First-principles data

crystal; space group; case; theory; result
L10 FeNi2Ga; -; -; PET-OMat-S (machine-learned potential); min. optical phonon freq. at Γ (imag. as negative) 171.8 1/cm
sulphur (S); I4/mmm; at 2 GPa; LDA; min. optical phonon freq. at Γ (imag. as negative) 199.0 1/cm
Ru7Sn3; C2/m; -; PBEsol; min. optical phonon freq. at Γ (imag. as negative) -105.6 1/cm
Ac2HfN2S2; I4/mmm; -; SevenNet-l3i5+D3(BJ) (machine-learned potential); min. optical phonon freq. at Γ (imag. as negative) 74.24 1/cm
PtCoAl; P-62m; -; MACE-MPA-0 (machine-learned potential); min. optical phonon freq. at Γ (imag. as negative) 55.46 1/cm
C2H7N3O2; P-1; at 4 GPa; PET-OMAD-S+D3(BJ) (machine-learned potential); min. optical phonon freq. at Γ (imag. as negative) 79.28 1/cm
Na2SiSe3; Cmc21; -; PBEsol; "min. optical phonon freq. at Γ (imag. as negative) 41.66 1/cm; mean clamped-ion dielectric constant 4.541; static refractive index n(0) averaged over directions 2.131"
Au4Pb; I4/mmm; -; PET-OMat-S (machine-learned potential); min. optical phonon freq. at Γ (imag. as negative) 12.34 1/cm
lutetium polonide (LuPo); P63/mmc; -; r2SCAN; min. optical phonon freq. at Γ (imag. as negative) 71.13 1/cm
Zn2Si; Fm-3m; -; PET-OMAD-S (machine-learned potential); min. optical phonon freq. at Γ (imag. as negative) 132.8 1/cm
CrW2CN2; I4/mmm; -; PBEsol; min. optical phonon freq. at Γ (imag. as negative) -77.54 1/cm
La2PbSnO6; R3; -; SevenNet-0 (machine-learned potential); min. optical phonon freq. at Γ (imag. as negative) 68.89 1/cm
Zn2LaSi2; P4/mmm; -; PET-OMAD-S (machine-learned potential); min. optical phonon freq. at Γ (imag. as negative) 53.09 1/cm
ZrNi3Ge2; P63/mmc; -; PET-OMat-S (machine-learned potential); min. optical phonon freq. at Γ (imag. as negative) 67.43 1/cm
Bi4O3Te3; R3m; -; MACE-MPA-0+D3(BJ) (machine-learned potential); min. optical phonon freq. at Γ (imag. as negative) -118.2 1/cm
Na2TlPO4; I-42m; -; PBEsol; "min. optical phonon freq. at Γ (imag. as negative) -26.47 1/cm; mean clamped-ion dielectric constant 3.434; static refractive index n(0) averaged over directions 1.853; optical anisotropy Δn (ne − no) 0.015"